bare TiN(100), reaction Mo(CO)6 → Mo(CO)5* + CO* at a full inhibitor layer of benzotriazole (bound by benzotriazole → C6H4N3* + ½ H2; 5.0 per nm²), less one molecule per cell,, 1.78 nm² cell, gas at 10 Pa by transition-state theory on rev-vdW-DF2//r2SCAN+rVV10 (remark: not checked against measurements; a higher saddle may lie on the way; a structure isn't fully relaxed; with estimated vibrations) => log10 of the net rate per site in s⁻¹ at 150 °C, ignoring competing reactions -44.0, log10 of the net rate per site in s⁻¹ at 250 °C, ignoring competing reactions -36.0, log10 of the net rate per site in s⁻¹ at 350 °C, ignoring competing reactions -31.2
OH-terminated amorphous HfO2 (6.7 OH nm⁻²), methoxo(methyl)bis(methylcyclopentadienyl)hafnium adsorbed on a full inhibitor layer of ethanol (bound by EtOH + OH* → C2H5O* + H2O; 5.9 per nm²), less one molecule per cell,, 1.19 nm² periodic slab, gas held at 10 Pa by transition-state theory on r2SCAN+rVV10 (remark: not checked against measurements; one patch of a glass that a learned potential made; with estimated vibrations) => base-10 logarithm of the equilibrium fractional coverage of the intact adsorbate at 250 °C, without reactions -6.6
amorphous SiO2 with 4.1 OH per nm², carrying the product of O-H* + CoCp(CO)2 → O-Co(CO)2* + CpH, H2 adsorbed, 1.45 nm² cell by transition-state theory on HSE06-D3(BJ)//r2SCAN+rVV10 (remark: not checked against measurements; one patch of a glass that a learned potential made; the precursor's own reaction is doubtful; the slab has a lower form) => log10 of the rate coefficient for molecular desorption in s⁻¹ at 150 °C 12.3, log10 of the rate coefficient for molecular desorption in s⁻¹ at 250 °C 12.2, log10 of the rate coefficient for molecular desorption in s⁻¹ at 350 °C 12.1, log10 of the rate coefficient for molecular desorption in s⁻¹ at 450 °C 12.1
bare ruthenium(0001), bis(hexafluoroacetylacetonato)copper adsorbed on a full inhibitor layer of aniline (bound by aniline → C6H6N* + ½ H2; 1.9 per nm²), less one molecule per cell,, 1.57 nm² supercell by rev-vdW-DF2//r2SCAN+rVV10 (remark: not checked against measurements) => ΔE_ads for the molecularly adsorbed state (negative = stable) -3.22 eV
bare copper(110), reaction Ru(EtCp)2 → C14H17Ru* + H* (by C-H scission; Ru(EtCp)2 = bis(ethylcyclopentadienyl)ruthenium), 1.08 nm² periodic slab, gas held at 10 Pa by transition-state theory on rev-vdW-DF2//r2SCAN+rVV10 (remark: this method missed its lab check on sticking probabilities) => log10 of the rate constant of the reverse reaction in s⁻¹ at 250 °C 4.3, log10 of the reactive sticking coefficient at 250 °C -4.2
bare tungsten(110), reaction MoO2(acac)2 → C10H13MoO6* + H* (by C-H scission; MoO2(acac)2 = bis(acetylacetonato)dioxomolybdenum) at a full inhibitor layer of acetylacetone (enol) (bound by Hacac → C5H7O2* + ½ H2; 2.7 per nm²), less one molecule per cell,, 1.48 nm² periodic slab, gas held at 10 Pa by transition-state theory on rev-vdW-DF2//r2SCAN+rVV10 (remark: not checked against measurements; with estimated vibrations) => Arrhenius activation energy referenced to the adsorbed state at 250 °C 0.49 eV, log10 of the forward rate constant from the adsorbed state (s⁻¹) at 250 °C 8.4, log10 of the rate constant of the reverse reaction in s⁻¹ at 250 °C 8.4, log10 of the reactive sticking coefficient at 250 °C 0.0